Calculated properties

HfNi₂Rh [P4/mmm] | PBEsol | enthalpy of formation -0.6 eV per atom
calcium-ferrite-type CaGa₂O₄ [Pnma] | r2SCAN | enthalpy of formation -2.4 eV per atom
Sr2(O2)F2 [C2/m] | r2SCAN+rVV10 | enthalpy of formation -3.2 eV per atom
GdMoC₂ [Pnma] | r2SCAN | enthalpy of formation -0.3 eV per atom
TlBiS₂ [R-3m] | HSE06 | enthalpy of formation -0.4 eV per atom
Zn₁₆CO₁₅ [Cm] | B3LYP | enthalpy of formation -1.4 eV per atom
Hf₆ON [R-3] | r2SCAN | enthalpy of formation -1.3 eV per atom
Y₆In₂O [Fm-3m] | r2SCAN | enthalpy of formation -1.0 eV per atom
Pt3Cu3Al2 [Pmmm] | r2SCAN | enthalpy of formation -0.6 eV per atom
InAl₄Sb₅ [Imm2] | r2SCAN | enthalpy of formation -0.3 eV per atom
Rb₂LiYF₆ [Fm-3m] | r2SCAN | enthalpy of formation -3.6 eV per atom
MgMnZr₂O₆ [R3] | r2SCAN+U | enthalpy of formation -3.3 eV per atom